Simulation summary

a-HfO2 (6.7 OH/nm²), reaction MoO2Cl2 → MoO2Cl* + Cl* at a full inhibitor layer of aniline (bound by aniline + OH* → C6H6N* + H2O; 4.2 per nm²), supercell area 1.19 nm², p_gas = 10 Pa by transition-state theory on HSE06-D3(BJ)//r²SCAN+rVV10 (remark: not checked against measurements; an unconfirmed saddle; in the adsorbed product the ligand only bridges to the surface; one patch of a glass that a learned potential made; the product can fall back, so it assumes a further step that takes 1 s; with estimated vibrations) => log₁₀ of the net reaction rate per surface site (s⁻¹) at 250 °C, side reactions ignored -16.5, log₁₀ of the net reaction rate per surface site (s⁻¹) at 400 °C, side reactions ignored -15.9, log₁₀ of the net reaction rate per surface site (s⁻¹) at 550 °C, side reactions ignored -15.5
low-density amorphous InGaZnO4 (4.75 g/cm³), Ga atom (bonded to 4 O; 3.82 Å from the defect) at interstitial H (charge -1; as a hydroxyl; nearest metals Zn at 2.5 Å, In at 2.6 Å, Zn at 2.6 Å, In at 3.0 Å and Zn at 3.0 Å) by HSE06 on r²SCAN geometries (remark: such values missed their lab check; a learned potential made the glass; it may ionize in a larger cell; metals trap two of the electrons, and in HSE06 such forms are almost never as stable as charge +1; the sign means little, as η is near 1) => ⁷¹Ga quadrupole coupling C_Q (eQV_zz/h) 9.2 MHz
amorphous SiO2 with 4.1 Si-CH3 per nm², Cl atom (bonded to Si of the surface) of reacted ZrCl4 (split into Cl3Zr (on O) and Cl (on Si)), coverage 0.69 per nm² by r²SCAN on r²SCAN+rVV10 geometries (remark: one small patch, and a learned potential made the glass; other products may be lower) => ground-state q_Bader(Cl) -0.76 e, final-state Bader charge of Cl, including the core-hole charge 0.02 e, increase in the adsorbate's Bader electron population with the core hole (an overestimate of the charge transfer) 0.17
hcp Ru in P63/mmc, Cu on Ru's site next to a vacancy of Ru, in the lowest form on its migration path by GGA-PBEsol (remark: this method missed its lab check) => P_min, lowest principal value of the elastic dipole tensor Pij (P > 0 for expansion) -12.9 eV, P2, elastic dipole tensor eigenvalue with P1 ≤ P2 ≤ P3 (positive for expansion) -11.0 eV, maximum eigenvalue of the elastic dipole tensor Pij (positive = expansive) -9.0 eV
the reaction SiCl4* → SiCl3* + Cl* on Si-terminated TiSi(210) (axes b < c < a) by harmonic transition-state theory on RPBE//rev-vdW-DF2 (remark: the reactant is unbound in this method, so this means little) => log10 of the forward rate coefficient in s⁻¹ at 200 °C 6.9, log10 of the forward rate coefficient in s⁻¹ at 300 °C 7.9, log10 of the forward rate coefficient in s⁻¹ at 400 °C 8.6
amorphous TiSi with one Ti atom replaced by Sn, average over sites by RPBE on r²SCAN geometries (remark: not checked against measurements; a learned potential made the glass; other atoms move most in some hops; some hops end in hardly any well; sites were chosen for an easy hop of the host's atom) => migration barrier into a neighboring Ti vacancy 0.30 eV